Computed values

Compound	Theory	Result
P63/mmc InGaO3(11-20) on Fm-3m AgCl(110)	r2SCAN+rVV10 with HSE06 band edges	valence band discontinuity ΔE$_{v}$ (positive if higher in InGaO$_{3}$) -1.36 eV; conduction band discontinuity ΔE$_{c}$ (positive if higher in InGaO$_{3}$) -0.420 eV
SrMg$_{2}$Sb$_{2}$ (10$\bar{1}$1) on top of hafnium germanate (103)	r2SCAN+rVV10 with HSE06 band edges	valence band discontinuity ΔE$_{v}$ (positive if higher in SrMg$_{2}$Sb$_{2}$) 2.91 eV; conduction band discontinuity ΔE$_{c}$ (positive if higher in SrMg$_{2}$Sb$_{2}$) -2.04 eV